Simulation summary

Crystal	Case	Functional	Remark	⁷¹Ga quadrupolar coupling constant C_Q [MHz]
low-density non-crystalline InGaZnO4 (mass density 5.24 g/cm³)	Ga atom (bonded to 4 O; 3.85 Å from the defect) at interstitial H (charge -1; as H on metal; nearest metals Zn at 1.7 Å, Zn at 1.8 Å, Zn at 2.9 Å, In at 3.0 Å and Ga at 3.6 Å)	LAK on r2SCAN geometries	such values missed their lab check; a learned potential made the glass; usually not the lowest form at this charge; includes a lasting rearrangement of the glass	-27.5